Task: estimate the r2SCAN+rVV10 result for amorphous Si₀.₂₆C₀.₅₃N₀.₁₄O₀.₀₇ (2.955 g/cc) (remark: a learned potential made the glass; this method failed its lab check; its conductivities tend to be low).
Answer: Allen-Feldman thermal conductivity (600 K) 1.68 W/(m K)

Q: What does r2SCAN+rVV10 give for amorphous Ge₀.₂₂Sb₀.₂₂Te₀.₂₂Se₀.₃₄ (remark: a learned potential made the glass)?
A: The harmonic heat capacity (100 K) is 0.196 J/(g K), the harmonic heat capacity (150 K) is 0.224 J/(g K), the harmonic heat capacity (200 K) is 0.236 J/(g K), the harmonic heat capacity (250 K) is 0.243 J/(g K), the harmonic heat capacity (300 K) is 0.246 J/(g K) and the harmonic heat capacity (400 K) is 0.250 J/(g K).

Task: estimate the DFT-r2SCAN result for amorphous Nb₀.₆₉Ti₀.₃₁O₂.₃₄₅ (remark: a learned potential made the glass).
Answer: static dielectric constant 26.571

Q: What does r2SCAN with HSE06's shift give for amorphous Nb₀.₄₉La₀.₃₈Ti₀.₁₃O₂.₀₅₅ (remark: a learned potential made the glass)?
A: The theoretical Tauc gap is 4.527 eV and the refractive index at 633 nm is 2.108.